transition-state theory on PBEsol with r²SCAN+rVV10's prefactor gives Ti/Cu(110) (single adatom, 1.5% biaxial compression) (remark: not checked against measurements) a hopping rate per path in the easiest direction at 25 °C of 1.7e+10 s⁻¹ and a hopping rate per path in the easiest direction at 100 °C of 4.8e+10 s⁻¹.

transition-state theory on r²SCAN+rVV10 predicts that a lone Na ad-atom on Rh(100) (remark: this method missed its lab check on barriers; the program warned about an electronic state; only a scale, as the barrier is under 3 kT) has a hopping rate per path in the easiest direction at 250 °C of 1.7e+11 s⁻¹ and a hopping rate per path in the easiest direction at 400 °C of 2.9e+11 s⁻¹.